First-principles data

Crystal  Symmetry  Theory  Clamped-ion permittivity ε∞ computed with the r2SCAN functional
Cd2TeS  I-42d  DFT (r2SCAN)  6.61
Cu2Al2Te3S  C2  DFT (r2SCAN)  8.08